DFT results

crystal & system & method & remark & log10(total rate constant/s⁻¹) for single-step unimolecular thermal decomposition at 100 °C & log10(total rate constant/s⁻¹) for single-step unimolecular thermal decomposition at 200 °C & log10(total rate constant/s⁻¹) for single-step unimolecular thermal decomposition at 300 °C & log10(total rate constant/s⁻¹) for single-step unimolecular thermal decomposition at 400 °C & thermal decomposition temperature, defined by k = 0.01 s⁻¹ for total one-step unimolecular decomposition [°C] \\
\hline
gaseous Hf(N(CH3)2)4 & 10 Pa diluted in 100 Pa N$_{2}$ & unimolecular rate theory on ωB97M-V//PBE0-D3(BJ) & this method missed its lab check on main-group rates & -11.5 & -6.4 & -2.9 & -0.2 & 330 \\